Simulation summary

At the DFT-r2SCAN level, LiMgInO₃ (space group Imm2, orthorhombic) shows a magnitude of e²qQ/h at the Mg site of 1.55 MHz, a position of the highest-frequency peak in the magnesium NQR spectrum of 0.413 MHz, a Vzz(In) of -2.28 ×10²¹ V/m², a η of the EFG at In of 0.08, a magnitude of e²qQ/h at the In site of 42.5 MHz and a position of the highest-frequency peak in the indium NQR spectrum of 7.09 MHz. According to DFT-r2SCAN, AgHfTeO6 (space group C2/c) has a C44 of 21.9 GPa, a C55 of 31.3 GPa, a C66 of 52.9 GPa, a C15 of 6.7 GPa, a C25 of 4.8 GPa and a C35 of 17.1 GPa. According to r2SCAN+rVV10, C₄H₁₂AlF₅N₁₀ (space group Fdd2, orthorhombic) has an enthalpy of formation of -0.86 eV/atom. According to DFT-r2SCAN, Tl₂TiCl₂F₄ (space group C2/m, monoclinic) has an average electron effective mass of 14.00 mₑ. According to DFT-r2SCAN, Tm₃Ru₄Ge₁₃ (space group Pm3̄n, cubic) has an enthalpy of formation of -0.41 eV/atom. According to DFT-r2SCAN, HfTi₂AuC (space group P4/mmm, tetragonal) has an electronic density of states N(EF) with SO coupling of 0.37 per eV per atom. At the DFT-r2SCAN level, FePd₅Al₂ (space group Pbam, orthorhombic) shows a bare plasma frequency ωpl of 3.60 eV, a r.m.s. Fermi speed of 4.54 ×10⁵ m/s, a ρ0 × λ of 20.3 ×10⁻¹⁶ Ω m², a lowest plasma frequency ωp of 3.54 eV, a largest intraband plasma frequency of 3.72 eV and a product of resistivity and electron mean free path along the most favourable axis of 19.8 ×10⁻¹⁶ Ω m². According to r2SCAN+rVV10, C7H11Cl4N2Sb (space group C2/c) has a C11 of 24.8 GPa, a C12 of 13.2 GPa, a C13 of 6.4 GPa, a C22 of 40.1 GPa, a C23 of 7.8 GPa and a C33 of 22.0 GPa.